DFT results

RPBE ΔSCF on r2SCAN+rVV10 geometries run on adsorbate-free Cu(111), surface Cu atom (bonded to 9 Cu, and to C of the adsorbate; level with the adsorbate-free surface's top heavy atom) beside the adsorbed product of the step C5H5* → C5H4* + H* (earlier: Cp is adsorbed alone), coverage = 1.14/nm2 (remark: its lab check passed, but had no case like this; the product may have lower forms) finished: core-level Cu 2p3/2 binding energy (from the Fermi level, calibrated to one measured line) = 932.81 eV, core-level Cu 2p3/2 binding-energy shift (relative to the substrate's own line) = 0.00 eV